DFT results

| crystal | space group | case | functional | remark | result |
|---|---|---|---|---|---|
| CdZn2O3 | I-4m2 | (100) surface, 8.3 Å film | hybrid DFT (HSE06) | - | E_vac − E_VBM 6.39 eV |
| Pt2Ni3Al5 | P4/mmm, no. 123 | (110)-oriented surface, 4.2 Å film | DFT (r2SCAN) | - | average DOS within approximately ±0.2 eV of the Fermi level 0.583 states/eV per atom |
| AgAu8Cu6 | R-3, no. 148 | - | BLYP | doubtful: it includes the strain energy of another functional's geometry | mixing energy relative to Au3Cu2 and Ag3Cu2 in the P-3m1 structure -4.797 meV/atom |
| Ba3MgY3Se8 | R-3m, no. 166 | Se_i⁰, 30-atom cell, from the pure elements | r2SCAN+SOC | doubtful: it includes the strain energy of another functional's geometry | ΔEf 0.49 eV |